Computed values

1. amorphous Al2O3/amorphous InGaZn4O7 heterostructure, added N atom (bonded to 1 N at 1.40 Å, 2 Al at 1.92 to 1.98 Å and 1 Zn at 2.05 Å; 0.7 Å into the amorphous Al2O3 from the interface) at an O vacancy with 2 N in place of 2 O beside it (charge +3; spin moment 1 μB; 0.8 Å into the amorphous Al2O3 from the interface) in a stack: HSE06 (remark: one small model of the interface; includes a wider rearrangement of the stack; atoms move off their sites) net charge on N from ground-state IAO population analysis -0.74 e